{"compound": "InGaZnO4 in the amorphous phase", "system": "Ga atom (bonded to 5 O; 3.93 Å from the defect) at an O vacancy (charge 0; the missing O was bonded to 2 In and 1 Zn; nearest metals Zn at 1.7 Å, In at 1.8 Å, In at 2.2 Å, Zn at 2.7 Å and Zn at 3.1 Å)", "method": "DFT-r2SCAN", "remark": "not checked against measurements; a learned potential made the glass; with the core hole its sign may differ", "initial-state chemical shift of the Ga 1s binding energy from its mean in the defect-free film [eV]": 0.04, "initial-state ΔBE(Ga 1s) vs. the same atom without the defect [eV]": 0.02}